DFT results

1. PdPt3S4 (No. 69), neutral V_S center, 24-atom supercell: HSE06 hybrid DFT calculated largest gap near EF 1.188 eV, calculated energy gap between occupied and unoccupied states 1.188 eV
2. KLiSnN2 (P-4m2): vdW-DF-cx calculated largest gap near EF 0.622 eV, calculated energy gap between occupied and unoccupied states 0.622 eV
3. CsBr (No. 139), Te_Br center, -1.5% biaxial strain in the (001) plane, 1/16 doping: HSE06 hybrid DFT calculated largest gap near EF 2.669 eV, calculated energy gap between occupied and unoccupied states 1.234 eV, total magnetization of the cell 1 μB, largest single-site spin moment (m_max) 0.468 μB; vs experiment: undoped CsBr (CsCl type, Pm-3m): band gap 7.3 eV (mostly low-temperature values)
4. HfZrTi2O8 (Cmm2), V substituting for Ti (site 1 of 2), 12.5% V: DFT (PBEsol) calculated largest gap near EF 1.475 eV, calculated energy gap between occupied and unoccupied states 0.104 eV